Cu solute atom in the Σ9 (114)/[1-10] symmetric tilt GB of face-centred cubic Rh, one solute per 1.23 nm² of GB, occupying the most loosely packed Rh site
functional: r2SCAN meta-GGA
remark: this method missed its lab check
segregation energy from a substitutional site in bulk Rh (negative if bound): -0.17 eV